First-principles data

According to r²SCAN+rVV10, a vacuum-separated ZrO2 (010) slab containing 6 cation layers and constructed from the monoclinic structure (space group P21/c) (3 H2O adsorbed on each surface per 27 Å² cell) (remark: not checked against measurements) has a surface stress fxx (x along the 5.13 Å cell edge, tensile > 0) of -0.99 N/m, a surface stress σs perpendicular to the 5.13 Å cell vector (negative if compressive) of -1.06 N/m and a magnitude of the surface shear stress along the 5.13 Å cell edge of 0.63 N/m. According to binary-encounter-Bethe (BEB) theory on Hartree-Fock orbitals with an ωB97M-V threshold, gaseous NHF (name: fluorohydridonitrogen) (remark: not checked against measurements) has a total electron impact ionisation cross-section at 200 eV of 2.69 Å², a total electron impact ionisation cross-section at 500 eV of 1.75 Å² and a total electron impact ionisation cross-section at 1000 eV of 1.11 Å². At the LDA level, polar orthorhombic HfO2 (space group 29) with cation-site La at 12.5% and compensating O vacancies on 3.12% of the O sublattice (zero stress, single Hf28La4O62 SQS, single domain, axis 1 ∥ long axis, axis 3 ∥ P (fluorite reference)) (remark: not checked against measurements; the polar phase is strongly distorted) shows a piezoelectric modulus e33 of -0.21 C/m², a piezoelectric modulus e31 of -0.61 C/m², a piezoelectric modulus e32 of -1.00 C/m², a piezoelectric modulus e15 of 0.21 C/m² and a piezoelectric modulus e24 of 0.72 C/m². According to GGA-PBEsol, Al-doped rutile TiO2 with 2 Al replacing Ti and 1 O vacancy per 16 formula units (single SQS, relaxed to zero stress, space group Cm, ideal rutile axes a ≤ b, single domain, 0 K, constant strain) (remark: the same calculation in r2SCAN+rVV10 missed its lab check; the cell is polar, so this may be a frozen ferroelectric's response; undoped rutile TiO2 comes out much too soft) has a smallest principal component of the static permittivity tensor of 72.4, a median eigenvalue of the static permittivity tensor εs of 191 and an ε_static (largest eigenvalue) of 252.